First-principles data

At the B2GP-PLYP-D3(BJ)//ωB97X-D3(BJ) level, the gas-phase ion-pair formation e⁻ + GaH3(CO) → GaH3⁻ + CO⁺ + e⁻ (remark: not checked against measurements) shows an Eth (thermochemical, 0 K) of 14.12 eV.
At the r2SCAN-D4//ωB97X-D3(BJ) level, the gas-phase dissociative ionization e⁻ + MgH(vinyl) → Mg(vinyl)⁺ + H + 2 e⁻ (remark: not checked against measurements) shows an Eth (thermochemical, 0 K) of 9.63 eV.